Calculated properties

LAK on r2SCAN geometries run on amorphous ternary oxide containing indium and zinc in a mole ratio of 1 to 1, O atom (bonded to 3 In at 2.06 to 2.14 Å), defect-free, quenched sample 2 (remark: such values missed their lab check; a learned potential made the glass) finished: quadrupole coupling C_Q of ¹⁷O = 4.47 MHz
LAK on r2SCAN geometries run on amorphous ternary oxide containing indium and zinc in a mole ratio of 2 to 1, O atom (bonded to 4 In; 3.28 Å from the defect) at interstitial H (charge +1; as a hydroxyl; nearest metals In at 2.6 Å, Zn at 2.6 Å, In at 2.7 Å, In at 3.1 Å and In at 3.2 Å) (remark: such values missed their lab check; a learned potential made the glass; includes a lasting rearrangement of the glass) finished: quadrupole coupling C_Q of ¹⁷O = -2.87 MHz
r2SCAN meta-GGA run on a-InGaZnO (In:Ga:Zn = 1:3:2), O atom (bonded to 1 Ga and 2 Zn; 2.84 Å from the defect) at interstitial H (charge +1; as a hydroxyl; nearest metals Zn at 2.4 Å, Zn at 2.5 Å, In at 2.6 Å, Ga at 2.6 Å and In at 2.7 Å) (remark: such values missed their lab check; a learned potential made the glass) finished: quadrupole coupling C_Q of ¹⁷O = 4.01 MHz, field-gradient asymmetry η = 0.55
HSE06 on r2SCAN geometries run on amorphous InGaZnO4, O atom (bonded to 2 In and 1 Ga; 2.81 Å from the defect) at interstitial H (charge +1; as a hydroxyl; nearest metals Zn at 2.3 Å, Zn at 2.3 Å, Zn at 2.5 Å, In at 2.6 Å and Ga at 2.9 Å) (remark: such values missed their lab check; a learned potential made the glass) finished: quadrupole coupling C_Q of ¹⁷O = 4.80 MHz
HSE06 on r2SCAN geometries run on a-InGaZnO (In:Ga:Zn = 1:3:6), O atom (neighbours Zn at 2.01 Å (which has 3 O), In at 2.07 Å (5 O), In at 2.08 Å (5 O); 3.13 Å from the defect) at an O vacancy holding one H (charge -1; as H on metal; the missing O was bonded to 1 Ga and 3 Zn; nearest metals Ga at 1.7 Å, Zn at 2.0 Å, Zn at 2.7 Å, Zn at 3.1 Å and Zn at 3.2 Å) (remark: such values missed their lab check; a learned potential made the glass; it may ionize in a larger cell; metals trap two of the electrons, and in HSE06 such forms are almost never as stable as charge +1) finished: quadrupole coupling C_Q of ¹⁷O = 5.68 MHz, field-gradient asymmetry η = 0.58
r2SCAN meta-GGA run on a-InGaZnO (In:Ga:Zn = 1:2:1), O atom (bonded to 2 In, 1 Ga and 1 Zn; 2.93 Å from the defect) at an O vacancy holding one H (charge +1; as H on metal; the missing O was bonded to 1 Ga and 3 Zn; nearest metals Zn at 1.7 Å, Zn at 1.9 Å, Zn at 2.1 Å, Ga at 2.7 Å and In at 3.5 Å) (remark: such values missed their lab check; a learned potential made the glass) finished: quadrupole coupling C_Q of ¹⁷O = -2.26 MHz, field-gradient asymmetry η = 0.61
r2SCAN meta-GGA run on amorphous In-Ga-Zn oxide (In:Ga:Zn = 4:2:3), O atom (bonded to 1 Ga and 2 Zn; to 1 Ga and 3 Zn without the defect; 3.10 Å from the defect) at an O vacancy holding one H (charge +1; as H on metal; the missing O was bonded to 1 In, 1 Ga and 1 Zn; nearest metals Ga at 2.0 Å, Zn at 2.0 Å, In at 2.2 Å, In at 3.2 Å and In at 3.3 Å) (remark: such values missed their lab check; a learned potential made the glass; includes a lasting rearrangement of the glass) finished: quadrupole coupling C_Q of ¹⁷O = 4.57 MHz, field-gradient asymmetry η = 0.63
HSE06 on r2SCAN geometries run on a-InGaZnO (In:Ga:Zn = 2:2:1), O atom (bonded to 2 In and 1 Ga; 2.99 Å from the defect) at interstitial H (charge -1; as H on metal; nearest metals Ga at 1.8 Å, Zn at 1.9 Å, In at 2.0 Å, Ga at 3.3 Å and Zn at 3.7 Å) (remark: such values missed their lab check; a learned potential made the glass; usually not the lowest form at this charge) finished: quadrupole coupling C_Q of ¹⁷O = 5.04 MHz
HSE06 on r2SCAN geometries run on a-InGaZnO (In:Ga:Zn = 10:1:1), O atom (bonded to 2 In, 1 Ga and 1 Zn; to 2 In and 1 Ga without the defect; 2.00 Å from the defect) at interstitial H (charge -1; as a hydroxyl; nearest metals Ga at 2.4 Å, In at 2.4 Å, Zn at 2.6 Å, In at 2.8 Å and In at 3.1 Å) (remark: such values missed their lab check; a learned potential made the glass; metals trap two of the electrons, and in HSE06 such forms are almost never as stable as charge +1; includes a lasting rearrangement of the glass) finished: quadrupole coupling C_Q of ¹⁷O = 2.93 MHz
LAK on r2SCAN geometries run on a-InGaZnO (In:Ga:Zn = 1:1:4), O atom (bonded to 3 In; to 3 In and 1 Zn without the defect; 3.19 Å from the defect) at interstitial H (charge -1; as H on metal; nearest metals In at 1.8 Å, Ga at 2.4 Å, Zn at 2.6 Å, Zn at 2.7 Å and Ga at 3.3 Å) (remark: such values missed their lab check; a learned potential made the glass; usually not the lowest form at this charge) finished: quadrupole coupling C_Q of ¹⁷O = -2.02 MHz
LAK on r2SCAN geometries run on non-crystalline Ga2O3, O atom (bonded to 3 Ga; 2.41 Å from the defect) at an O vacancy holding two H (charge +2; as one H on metal and a hydroxyl; the missing O was bonded to 3 Ga; nearest metals Ga at 1.8 Å, Ga at 1.8 Å, Ga at 2.6 Å, Ga at 3.1 Å and Ga at 3.5 Å) (remark: such values missed their lab check; a learned potential made the glass) finished: quadrupole coupling C_Q of ¹⁷O = 5.07 MHz
LAK on r2SCAN geometries run on a-InGaZnO (In:Ga:Zn = 2:3:1), O atom (bonded to 3 Ga; 3.57 Å from the defect) at an O vacancy holding one H (charge -1; as H on metal; the missing O was bonded to 2 In and 1 Ga; nearest metals Ga at 1.8 Å, In at 2.2 Å, In at 2.2 Å, Ga at 3.4 Å and In at 3.5 Å) (remark: such values missed their lab check; a learned potential made the glass; it may ionize in a larger cell; metals trap two of the electrons, and in HSE06 such forms are almost never as stable as charge +1; includes a lasting rearrangement of the glass) finished: quadrupole coupling C_Q of ¹⁷O = 5.17 MHz
HSE06 on r2SCAN geometries run on amorphous In-Ga oxide (In:Ga = 2:1), O atom (bonded to 3 In; 2.61 Å from the defect) at an O vacancy holding two H (charge 0; as two H on metals; the missing O was bonded to 3 In and 1 Ga; nearest metals Ga at 1.9 Å, In at 2.2 Å, In at 2.3 Å, In at 2.5 Å and In at 3.4 Å) (remark: such values missed their lab check; a learned potential made the glass) finished: quadrupole coupling C_Q of ¹⁷O = 5.14 MHz
LAK on r2SCAN geometries run on a-InGaZnO (In:Ga:Zn = 2:1:1), O atom (bonded to 1 In, 1 Ga and 2 Zn at 1.88 to 2.27 Å), defect-free, quenched sample 5 (remark: such values missed their lab check; a learned potential made the glass) finished: quadrupole coupling C_Q of ¹⁷O = 1.73 MHz
HSE06 on r2SCAN geometries run on amorphous ternary oxide containing gallium and zinc in a mole ratio of 1 to 5, O atom (bonded to 1 Ga and 2 Zn; 3.62 Å from the defect) at an O vacancy holding two H (charge +2; as one H on metal and a hydroxyl; the missing O was bonded to 2 Ga and 1 Zn; nearest metals Ga at 1.4 Å, Zn at 1.9 Å, Ga at 2.3 Å, Zn at 3.6 Å and Zn at 3.6 Å) (remark: such values missed their lab check; a learned potential made the glass; includes a lasting rearrangement of the glass) finished: quadrupole coupling C_Q of ¹⁷O = 4.73 MHz
HSE06 on r2SCAN geometries run on a-InGaZnO (In:Ga:Zn = 1:1:2), O atom (bonded to 1 Ga and 2 Zn; to 1 In, 1 Ga and 2 Zn without the defect; 3.31 Å from the defect) at an O vacancy (charge 0; the missing O was bonded to 1 In, 1 Ga and 2 Zn; nearest metals Zn at 1.6 Å, Zn at 1.7 Å, In at 2.1 Å, Ga at 2.9 Å and Ga at 3.7 Å) (remark: such values missed their lab check; a learned potential made the glass; includes a lasting rearrangement of the glass) finished: quadrupole coupling C_Q of ¹⁷O = 4.33 MHz
r2SCAN meta-GGA run on amorphous ternary oxide containing indium and gallium in a mole ratio of 1 to 1, O atom (bonded to 2 In and 1 Ga; 3.67 Å from the defect) at interstitial H (charge +1; as a hydroxyl; nearest metals Ga at 2.5 Å, Ga at 2.7 Å, In at 2.7 Å, In at 2.7 Å and Ga at 2.8 Å) (remark: such values missed their lab check; a learned potential made the glass) finished: quadrupole coupling C_Q of ¹⁷O = 5.53 MHz, field-gradient asymmetry η = 0.54
HSE06 on r2SCAN geometries run on a-InGaZnO (In:Ga:Zn = 5:1:3), O atom (bonded to 4 In; to 3 In without the defect; 3.93 Å from the defect) at an O vacancy holding one H (charge +1; as H on metal; the missing O was bonded to 3 In and 1 Zn; nearest metals In at 2.0 Å, In at 2.2 Å, Zn at 2.2 Å, In at 2.7 Å and In at 3.5 Å) (remark: such values missed their lab check; a learned potential made the glass) finished: quadrupole coupling C_Q of ¹⁷O = 3.77 MHz
LAK on r2SCAN geometries run on amorphous ternary oxide containing gallium and zinc in a mole ratio of 5 to 1, O atom (bonded to 3 Ga; 2.95 Å from the defect) at an O vacancy (charge +2; the missing O was bonded to 1 Ga and 2 Zn; nearest metals Ga at 2.3 Å, Zn at 2.9 Å, Ga at 2.9 Å, Zn at 2.9 Å and Ga at 3.3 Å) (remark: such values missed their lab check; a learned potential made the glass) finished: quadrupole coupling C_Q of ¹⁷O = 5.20 MHz
r2SCAN meta-GGA run on a-InGaZnO (In:Ga:Zn = 4:1:1), O atom (bonded to 2 In and 2 Ga; 2.93 Å from the defect) at an O vacancy holding one H (charge -1; as H on metal; the missing O was bonded to 3 In and 1 Zn; nearest metals Ga at 1.7 Å, In at 1.7 Å, In at 2.5 Å, In at 2.9 Å and Zn at 3.2 Å) (remark: such values missed their lab check; a learned potential made the glass; metals trap two of the electrons, and in HSE06 such forms are almost never as stable as charge +1) finished: quadrupole coupling C_Q of ¹⁷O = 3.41 MHz, field-gradient asymmetry η = 0.67
LAK on r2SCAN geometries run on a-InGaZnO (In:Ga:Zn = 2:1:2), O atom (bonded to 2 In and 1 Zn; to 2 In and 2 Zn without the defect; 2.90 Å from the defect) at interstitial H (charge -1; as H on metal; nearest metals Zn at 1.5 Å, Zn at 1.9 Å, Zn at 2.3 Å, In at 2.7 Å and Zn at 3.3 Å) (remark: such values missed their lab check; a learned potential made the glass; usually not the lowest form at this charge; includes a lasting rearrangement of the glass) finished: quadrupole coupling C_Q of ¹⁷O = 3.24 MHz
r2SCAN meta-GGA run on amorphous In-Ga oxide (In:Ga = 3:1), O atom (neighbours Ga at 1.98 Å (which has 4 O), In at 2.13 Å (5 O), In at 2.24 Å (6 O), In at 2.25 Å (6 O); 2.62 Å from the defect) at an O vacancy holding two H (charge 0; as two H on metals; the missing O was bonded to 2 In and 2 Ga; nearest metals Ga at 2.1 Å, In at 2.1 Å, Ga at 2.2 Å, In at 2.5 Å and Ga at 3.3 Å) (remark: such values missed their lab check; a learned potential made the glass) finished: quadrupole coupling C_Q of ¹⁷O = 2.26 MHz, field-gradient asymmetry η = 0.33